Computed values

| formula | space group | system | method | remark | result |
|---|---|---|---|---|---|
| platinum | No. 225 | freestanding nanowire (growth direction [111], diameter 0.93 nm), 31 atoms per unit cell | PBEsol | not checked against measurements | excess energy with respect to bulk at 0 K 0.977 eV atom⁻¹; (E − E_bulk)/A at 0 K (A the nominal surface area) 2.43 J m-2 |
| cobalt metal | No. 225 | substrate-free layer, 0.52 nm thick, parallel to the (100) plane, thickness of 3 atomic planes | r²SCAN on rescaled PBEsol geometries | not checked against measurements | excess energy with respect to bulk at 0 K 0.631 eV atom⁻¹; (E − E_bulk)/A at 0 K (A the nominal surface area) 2.46 J m-2 |
| PtAl | No. 198 | substrate-free layer, 2.19 nm thick, parallel to the (100) plane, 18 atomic planes, top and bottom Al/Pt-terminated and truncated 0.92 Å above the next Al/Pt plane | RPBE on rescaled r²SCAN geometries | not checked against measurements | excess energy with respect to bulk at 0 K 0.103 eV atom⁻¹; (E − E_bulk)/A at 0 K (A the nominal surface area) 1.22 J m-2 |
| metallic rhodium | No. 225 | substrate-free layer, 0.22 nm thick, parallel to the (111) plane, number of atomic layers N = 1 | PBEsol on rescaled r²SCAN geometries | not checked against measurements | excess energy with respect to bulk at 0 K 2.075 eV atom⁻¹; (E − E_bulk)/A at 0 K (A the nominal surface area) 2.69 J m-2 |
| IrAl | No. 221 | substrate-free layer, 1.48 nm thick, parallel to the (110) plane, thickness of 7 atomic planes | RPBE on rescaled r²SCAN geometries | not checked against measurements | excess energy with respect to bulk at 0 K 0.188 eV atom⁻¹; (E − E_bulk)/A at 0 K (A the nominal surface area) 1.62 J m-2 |
| wolfram | No. 229 | substrate-free layer, 1.83 nm thick, parallel to the (111) plane, thickness of 20 atomic planes | RPBE on rescaled r²SCAN geometries | not checked against measurements | excess energy with respect to bulk at 0 K 0.371 eV atom⁻¹; (E − E_bulk)/A at 0 K (A the nominal surface area) 3.36 J m-2 |
| copper dialuminide | No. 140 | substrate-free layer, 2.83 nm thick, parallel to the (110) plane, 27 atomic planes, both surfaces ending in Al 0.77 Å above the adjacent Cu plane as cut | r²SCAN | not checked against measurements | formation energy per atom relative to the bulk compound at 0 K (chemical potential of excess atoms taken from copper metal) 0.066 eV atom⁻¹; excess energy per unit nominal surface area at 0 K with metallic copper as the reference for surplus atoms 1.04 J m-2 |
| Ir | Fm-3m | free-standing 0.41 nm thick (110) film, 3 atomic layers | PBEsol on rescaled r²SCAN geometries | not checked against measurements | excess energy with respect to bulk at 0 K 1.433 eV atom⁻¹; (E − E_bulk)/A at 0 K (A the nominal surface area) 3.32 J m-2 |
| nickel monosilicide | No. 62 | substrate-free layer, 3.07 nm thick, parallel to the (100) plane, 48 atomic planes, both surfaces ending in Si 0.87 Å above the adjacent Ni plane as cut | PBEsol on rescaled r²SCAN geometries | not checked against measurements | excess energy with respect to bulk at 0 K 0.118 eV atom⁻¹; (E − E_bulk)/A at 0 K (A the nominal surface area) 2.45 J m-2 |
| cobalt monosilicide | No. 198 | substrate-free layer, 1.27 nm thick, parallel to the (111) plane, Co-terminated upper face with the next Si layer 0.71 Å below the cut, dissimilar lower face, 20 atomic layers | PBEsol on rescaled r²SCAN geometries | not checked against measurements | excess energy with respect to bulk at 0 K 0.282 eV atom⁻¹; (E − E_bulk)/A at 0 K (A the nominal surface area) 2.71 J m-2 |
| NiAl | Pm-3m | free-standing 0.42 nm diameter [111] nanowire, 6 atoms per repeat, as Al3Ni3 | RPBE on rescaled r²SCAN geometries | not checked against measurements | excess energy with respect to bulk at 0 K 1.304 eV atom⁻¹; (E − E_bulk)/A at 0 K (A the nominal surface area) 1.83 J m-2 |
| scandium trialuminide | No. 221 | freestanding nanowire (growth direction [111], diameter 1.68 nm), Al69Sc23 per period, 92 atoms in total | RPBE on rescaled r²SCAN geometries | not checked against measurements | excess energy with respect to bulk at 0 K 0.356 eV atom⁻¹; (E − E_bulk)/A at 0 K (A the nominal surface area) 1.37 J m-2 |
| molybdenum monophosphide | No. 187 | substrate-free layer, 0.48 nm thick, parallel to the (0001) plane, 3-layer slab, Mo-terminated on both sides | PBEsol on rescaled r²SCAN geometries | not checked against measurements | formation energy per atom relative to the bulk compound at 0 K (chemical potential of excess atoms taken from molybdenum metal) 1.327 eV atom⁻¹; excess energy per unit nominal surface area at 0 K with metallic molybdenum as the reference for surplus atoms 3.57 J m-2 |
| aluminium | No. 225 | substrate-free layer, 1.15 nm thick, parallel to the (111) plane, thickness of 5 atomic planes | RPBE on rescaled r²SCAN geometries | not checked against measurements | excess energy with respect to bulk at 0 K 0.136 eV atom⁻¹; (E − E_bulk)/A at 0 K (A the nominal surface area) 0.76 J m-2 |
| MoSi2 | I4/mmm | free-standing 1.17 nm thick (001) film, 9 atomic layers, both faces Si-terminated and cut 1.29 Å above the next Mo layer | RPBE on rescaled r²SCAN geometries | not checked against measurements | excess energy with respect to bulk at 0 K 0.314 eV atom⁻¹; (E − E_bulk)/A at 0 K (A the nominal surface area) 2.17 J m-2 |
| cobalt monoaluminide | No. 221 | substrate-free layer, 1.8 nm thick, parallel to the (110) plane, thickness of 9 atomic planes | PBEsol | not checked against measurements | excess energy with respect to bulk at 0 K 0.188 eV atom⁻¹; (E − E_bulk)/A at 0 K (A the nominal surface area) 2.40 J m-2 |
| rhodium aluminide | No. 221 | freestanding nanowire (growth direction [110], diameter 1.83 nm), Al42Rh42 per period, 84 atoms in total | RPBE on rescaled r²SCAN geometries | not checked against measurements | excess energy with respect to bulk at 0 K 0.382 eV atom⁻¹; (E − E_bulk)/A at 0 K (A the nominal surface area) 2.07 J m-2 |